Simulation summary

We ran SCAN+rVV10 on TiMo2Se3Te3 in No. 8 (remark: doubtful: it includes the strain energy of another functional's geometry) and found that its energy of formation is -0.6 eV/atom. We ran r2SCAN meta-GGA on a neutral Sn vacancy in Cd2SnO4 in Pbam (28-atom cell) and found that its net spin moment of the cell is 4 μB and its largest spin moment on one atom is 0.840 μB. When Co2PbF6 in No. 162 is calculated with HSE06 hybrid DFT, the calculated gap between filled and empty levels is 4.718 eV and the largest spin moment on one atom is 2.771 μB. When a neutral oxygen vacancy (V_O) (next to 1 Mo) in MoLa3O6 in No. 148 (40-atom cell, from the pure elements) is calculated with r2SCAN meta-GGA (remark: not the ground state), the defect formation energy is 6.2 eV. When neutral niobium on the tantalum site (Nb_Ta) (site 4 of 4) in Nb5Ta8 in No. 2 (26-atom cell) is calculated with AM05, the density of states within about 0.4 eV of the Fermi level is 1.317 states/eV per atom. We ran DFT (PBEsol) on Hg2Ca3As3P in No. 8 and found that its energy of formation is -0.7 eV/atom. We ran MEAM (force field) on the (100) surface of Cu7Ni3 in No. 12 (12.4 Å film) and found that its surface energy is 1.6 J/m2. We ran PBEsol+DMFT on an yttrium atom occupying a chromium lattice site (Y_Cr) in GaCr2C MAX phase (1 in 16) and found that its largest lasting moment of a d shell in the paramagnet is 0.817 μB and its largest instantaneous moment of a d shell is 2.124 μB. We ran DD-r²SCANH on a germanium atom occupying an oxygen lattice site (Ge_O) (next to 2 V) in cubic V2HfO7 in No. 205 (1 in 28) (remark: doubtful: differences from other cells or methods may come from unequal k-meshes, smearings or other settings) and found that its largest spin moment on one atom is 0.556 μB. When a tungsten atom occupying a zirconium lattice site (W_Zr) in SnPt6Zr in No. 123 (1 in 4) is calculated with HSE06 hybrid DFT, the substitution energy is 4.5 eV. When the (100) surface of Ni2Pt3Co3 in No. 71 (5.4 Å film) is calculated with HSE06 hybrid DFT, the work function is 4.5 eV. We ran HSE06 hybrid DFT on a neutral zinc vacancy (V_Zn) (site 1 of 2) in Zn2Rh4TiGe in No. 123 (32-atom cell, from the pure elements) (remark: doubtful: it includes the strain energy of another functional's geometry) and found that its defect formation energy is 0.9 eV. When InLu3O6 in No. 148 is calculated with DFT (PBEsol), the mean electron mass is 0.38 m_e. We ran AM05 on Sc6YSe7S in No. 115 (middle pair) (remark: doubtful: it includes the strain energy of another functional's geometry) and found that its interaction energy of the pair (negative for attraction) is 0.252 eV. When neutral phosphorus on the gallium site (P_Ga) (site 2 of 4) in AlGa4P3Sb2 in No. 8 (30-atom cell) is calculated with HISS+SOC (remark: doubtful: the step to a band edge, which was taken from another method's bands, may not hold here), the calculated widest gap near the Fermi level is 1.139 eV and the calculated gap between filled and empty levels is 1.139 eV. When Nb2Sr3O8 in No. 166 is calculated with r2SCAN meta-GGA, the hole mass (harmonic mean over directions) is 2.236 m_e. We ran DD-RSH-CAM on a neutral manganese vacancy (V_Mn) in MnNa2GeO4 in No. 7 (32-atom cell) (remark: doubtful) and found that its calculated widest gap near the Fermi level is 4.851 eV. When the (001) surface of Al6CuNi2Rh3 in No. 12 (6.2 Å film) is calculated with MACE-MPA-0 (machine-learned potential), the surface energy is 1.6 J/m2. We ran HSE06 hybrid DFT on Cd substituting for In (site 1 of 5) in In7GaAs7Sb in Cm (1 in 14) and found that its calculated gap between filled and empty levels is 0.000 eV. When the (11-20) surface of CuPd2Mg6 in No. 164 (4.6 Å film) is calculated with optB88-vdW, the density of states within about 0.2 eV of the Fermi level is 0.513 states/eV per atom. We ran MACE-MPA-0 (machine-learned potential) on Sn2Ca2TeSeO12 in No. 5 and found that its transverse speed of sound in a polycrystal is 3.124 km/s and its elastic Debye temperature is 434.5 K. We ran DFT-LDA on the (110) surface of ScPd2Pb in Fm-3m (4.7 Å film) and found that its density of states within about 0.2 eV of the Fermi level is 0.645 states/eV per atom. We ran DFT (PBEsol) on SrPb2Se3 in Immm and found that its transverse speed of sound in a polycrystal is 1.964 km/s and its elastic Debye temperature is 211.9 K. When AlCuAgMn in No. 216 is calculated with r2SCAN meta-GGA (remark: doubtful), the density of states within about 0.4 eV of the Fermi level is 0.278 states/eV per atom and the spin polarisation near the Fermi level is -22.22 %.